Computed values

interstitial O in amorphous InGaZnO₄ (cooling rate of 270 × 10¹² K/s), at a site where it rests at charge 0 as a peroxide ion, with O bonded to Ga at 2.05 Å, and O bonded to Zn at 1.98 Å, In at 2.28 Å, In at 2.29 Å by DD-PBE0 (remark: a learned potential made the glass; not checked against measurements, and a related check on crystals missed; one site in one model; includes a lasting rearrangement of the glass) => E_CBM - E(0/2-) 1.64 eV, E(0/2-) - E_VBM 1.86 eV